wurtzite GaN in P63mc, Mg on Ga's site next to Mn on Ga's site, charge +1, spin 1, about Cs symmetry, nucleus: Ga with 4 N at 1.93 to 2.02 Å, 3.2 Å from the atom with the most spin, mean of 2 alike
functional: hybrid DFT (HSE06)
remark: the isotropic part lacks core polarization
smallest-magnitude principal value of the ⁶⁹Ga hyperfine tensor: 25.3 MHz
gallium-69 hyperfine parameter along the principal axis of second-strongest coupling: 25.5 MHz
⁶⁹Ga principal hyperfine coupling constant (largest in magnitude): 31.4 MHz

H diffusion along the Σ3 (110) twist grain boundary in bcc Mo
functional: DFT (r2SCAN)
remark: this method missed its lab check
energy difference between substitutional H and the most stable state of H there: 2.25 eV
energy penalty for interstitial occupancy by H relative to its most stable state there: 0.00 eV